Calculated properties

messelite Ca2Fe(PO4)2·2H2O; r2SCAN+U; cell volume per atom 10.0 Å3/atom
Y3ZrCo8 (space group R3m); DFT-r2SCAN; cell volume per atom 15.0 Å3/atom